In₀.₁₂₅Al₀.₈₇₅As₀.₅Sb₀.₅/GaAs₀.₀₆₂₅Sb₀.₉₃₇₅ interface (substrate: GaSb(001)) by HSE06+SOC -> electron barrier from the first layer into the second layer -0.327 eV, hole barrier from the first layer into the second layer -0.566 eV, calculated Eg(first layer) 1.39 eV, calculated Eg(second layer) 0.500 eV